DFT results

Compound, Space group, System, Theory, Remark, Result
(010)-oriented NbW4Mo surface, No. 38, 4.7 Å film, DFT-r2SCAN, -, work function Φ 3.98 eV
Sc5NO5, C2/m, "neutral Sc vacancy (site 3 of 3), 33-atom cell, from the pure elements", DFT-HSE06, doubtful: it includes the strain energy of another functional's geometry, formation energy E_f 1.70 eV
CsMnCrF6, P312, "neutral Li interstitial, 27-atom cell, from the pure elements", DFT-PBEsol, -, formation energy E_f -0.97 eV
Mg2Ge2P3Sb, No. 5, -, DFT (LDA), doubtful: it includes the strain energy of another functional's geometry, heat of formation -0.21 eV atom⁻¹
Ti2NbAl9, No. 12, "Ge on the Al site (Ge_Al) (site 2 of 5), 1 in 27", PET-OMAD-S (machine-learned potential), -, substitution energy E_sub -0.06 eV
Ba6PtAu2P, No. 146, "neutral Au on the P site (Au_P), 40-atom cell", DFT-r2SCAN, -, "near-Fermi-level density of states (DOS, window half-width ≈ 0.4 eV) 0.692 states/eV per atom"
Ag4Cd2SnGeS8, No. 6, -, DFT-r2SCAN, -, heat of formation -0.45 eV atom⁻¹
PdCu6Zn, P-6m2, "Sn substituting for Zn, 1 in 6", DFT-HSE06, -, "near-Fermi-level density of states (DOS, window half-width ≈ 0.4 eV) 0.242 states/eV per atom"